Calculated properties

We ran transition-state theory on r2SCAN+rVV10 on tetrakis(dimethylamido)molybdenum adsorbed on amorphous Al2O3 with 7.2 OH per nm² (1.11 nm² cell, gas at 10 Pa) (remark: not checked against measurements; a lower, reacted state exists; a structure isn't fully relaxed; one patch of a glass that a learned potential made; the slab has a lower form) and found that its log₁₀ of the equilibrium fractional surface coverage of the undissociated molecule at 250 °C, reactions excluded is -5.0.

We ran transition-state theory on HSE06-D3(BJ)//r2SCAN+rVV10 on (cyclopentadienyl)tris(dimethylamido)hafnium adsorbed on a full inhibitor layer of 2,2,6,6-tetramethyl-3,5-heptanedione (enol) (bound by Hthd + OH* → C11H19O2* + H2O; 1.7 per nm²), less one molecule per cell, on a-HfO<sub>2</sub> (6.7 OH/nm²) (supercell area 1.19 nm², p<sub>gas</sub> = 10 Pa) (remark: not checked against measurements; one patch of a glass that a learned potential made; with estimated vibrations) and found that its log₁₀ of the equilibrium fractional surface coverage of the undissociated molecule at 250 °C, reactions excluded is -3.2.

We ran transition-state theory on HSE06-D3(BJ)//r2SCAN+rVV10 on (diisopropylamino)silane adsorbed on methylated a-SiO<sub>2</sub> (SiOCH model) with 2.8 Si-CH<sub>3</sub> and 1.4 OH per nm² (supercell area 1.45 nm², p<sub>gas</sub> = 10 Pa) (remark: not checked against measurements; one patch of a glass that a learned potential made; the slab may have a lower form) and found that its log₁₀ of the equilibrium fractional surface coverage of the undissociated molecule at 250 °C, reactions excluded is -7.7.

We ran transition-state theory on r2SCAN+rVV10 on trichloro(cyclopentadienyl)hafnium adsorbed on a full inhibitor layer of butanethiol (bound by BuSH → C4H9S* + ½ H2; 6.1 per nm²), less one molecule per cell, on bare Cu(111) surface (supercell area 1.48 nm², p<sub>gas</sub> = 10 Pa) (remark: not checked against measurements; with estimated vibrations) and found that its log₁₀ of the equilibrium fractional surface coverage of the undissociated molecule at 250 °C, reactions excluded is -9.2.

When benzotriazole adsorbed on amorphous Si3N4 with 4.3 NH2 and 4.3 NH per nm² (1.16 nm² cell, gas at 10 Pa) is calculated with transition-state theory on r2SCAN+rVV10 (remark: not checked against measurements; one patch of a glass that a learned potential made; the slab has a lower form), the log₁₀ of the equilibrium fractional surface coverage of the undissociated molecule at 250 °C, reactions excluded is -3.4.

We ran transition-state theory on r2SCAN+rVV10 on (benzene)(1,3-cyclohexadiene)ruthenium adsorbed on a full inhibitor layer of bis(dimethylamino)dimethylsilane (bound by SiMe2(NMe2)2 → SiC6H17N2* + ½ H2; 1.9 per nm²) on bare Ru(0001) surface (supercell area 1.57 nm², p<sub>gas</sub> = 10 Pa) (remark: not checked against measurements; with estimated vibrations) and found that its log₁₀ of the equilibrium fractional surface coverage of the undissociated molecule at 250 °C, reactions excluded is -7.3.

When tetrakis(dimethylamido)hafnium adsorbed on a full inhibitor layer of (dimethylamino)trimethylsilane (bound by SiMe3(NMe2) → SiC5H14N* + ½ H2; 2.0 per nm²) on bare Mo(110) surface (supercell area 1.54 nm², p<sub>gas</sub> = 10 Pa) is calculated with transition-state theory on optB88-vdW//r2SCAN+rVV10 (remark: not checked against measurements; with estimated vibrations), the log₁₀ of the equilibrium fractional surface coverage of the undissociated molecule at 250 °C, reactions excluded is -8.6.

When tetrakis(dimethylamido)hafnium adsorbed on a full inhibitor layer of benzenethiol (bound by PhSH → C6H5* + S* + ½ H2; 2.0 per nm²) on bare W(110) surface (supercell area 1.48 nm², p<sub>gas</sub> = 10 Pa) is calculated with transition-state theory on optB88-vdW//r2SCAN+rVV10 (remark: not checked against measurements; with estimated vibrations), the log₁₀ of the equilibrium fractional surface coverage of the undissociated molecule at 250 °C, reactions excluded is -5.3.

We ran transition-state theory on rev-vdW-DF2//r2SCAN+rVV10 on bis(ethylcyclopentadienyl)ruthenium adsorbed on a full inhibitor layer of acetylacetone (enol) (bound by Hacac + OH* → C5H7O2* + H2O; 2.8 per nm²), less one molecule per cell, on OH-covered Cu<sub>2</sub>O(100) (5.6 bridging OH per nm²), a model for native Cu oxide (supercell area 1.43 nm², p<sub>gas</sub> = 10 Pa) (remark: not checked against measurements; with estimated vibrations) and found that its log₁₀ of the equilibrium fractional surface coverage of the undissociated molecule at 250 °C, reactions excluded is -7.8.

We ran transition-state theory on optB88-vdW//r2SCAN+rVV10 on ZrCl4 adsorbed on bare TiN(100) surface (supercell area 1.16 nm², p<sub>gas</sub> = 10 Pa) (remark: not checked against measurements) and found that its log₁₀ of the equilibrium fractional surface coverage of the undissociated molecule at 250 °C, reactions excluded is 0.0.

When MoO2Cl2 adsorbed on a full inhibitor layer of trimethoxy(propyl)silane (bound by Si(nPr)(OMe)3 → SiC6H15O3* + ½ H2; 1.8 per nm²), less one molecule per cell, on bare Pt(111) surface (supercell area 1.67 nm², p<sub>gas</sub> = 10 Pa) is calculated with transition-state theory on optB88-vdW//r2SCAN+rVV10 (remark: not checked against measurements; with estimated vibrations), the log₁₀ of the equilibrium fractional surface coverage of the undissociated molecule at 400 °C, reactions excluded is -2.1.